| formula | space group | system | theory | remark | result |
|---|---|---|---|---|---|
| rhombohedral KBr3 (potassium tribromide) | R-3m | substitutional tellurium on the bromine site (2-fold site), 1/24 substitution | HSE06 | doubtful: the run may have ended in a false, metastable or unconverged electronic or spin state | substitution energy 1.05 eV |
| orthorhombic Ti2Cu3Al | Cmmm | - | PBEsol | - | volume 13.6 Å³ per atom |
| rhombohedral ordered Ge0.75Si0.25 | R3m | substitutional indium on the germanium site (site 1 of 6), 1/24 substitution | HSE06 | doubtful: it includes the strain energy of another functional's geometry | substitution energy 1.06 eV |
| WRu2Si | P4/mmm | - | MACE-MPA-0 (machine-learned potential) | - | bulk modulus 297 GPa |
| monoclinic SrPt2As2 | P21/c | (010) surface plane, thickness t = 8.9 Å | PBEsol | - | work function 3.97 eV |
| Sr4BiTe2Br | I4/mmm | (100) surface, 16.4 Å film | r²SCAN+D3(BJ)-ATM | - | surface energy 0.43 J/m² |
| orthorhombic Ba2SiS4 (barium thiosilicate) | Ama2 | substitutional antimony on the silicon site, 1/4 substitution | r2SCAN | - | net spin moment of the cell 1 μB; largest spin moment on one atom 0.249 μB |
| tetragonal UAsS | I4/mmm | (100) surface plane, thickness t = 5.7 Å | PBEsol | - | density of states within about 0.2 eV of the Fermi level 2.023 states/eV per atom; spin polarisation near the Fermi level 78.33 %; largest spin moment on one atom 1.669 μB |
| KAsS3 | P21 | neutral As vacancy, 30-atom cell | r²SCANh | doubtful | theoretical widest gap near the Fermi level 0.861 eV |
| triclinic MnI4 | P-1 | - | HSE06 | - | largest spin moment on one atom 4.025 μB |
| Zn2Sn2P2BiSb | P1 | - | PBEsol | - | transverse speed of sound in a polycrystal 2.195 km/s; elastic Debye temperature 243.2 K |
| orthorhombic ordered Mg0.75Zn0.25O | Imm2 | (100) surface plane, thickness t = 3.5 Å | mBEEF | - | electron affinity 2.76 eV |
| trigonal SnGe10Si | P3m1 | - | PBEsol | - | theoretical gap between filled and empty levels 0.000 eV |
| hexagonal Nb2CN | P63/mmc | substitutional boron on the carbon site, 1/8 substitution | HSE06 | doubtful: it includes the strain energy of another functional's geometry | substitution energy 0.20 eV |
| rhombohedral Ir4Rh | R-3m | - | r2SCAN | - | density of states within about 0.2 eV of the Fermi level 0.958 states/eV per atom |
| monoclinic Nb2Te3 | P21/m | (110) surface plane, thickness t = 9.5 Å | MS0 | doubtful: it includes the strain energy of another functional's geometry | surface energy 0.88 J/m² |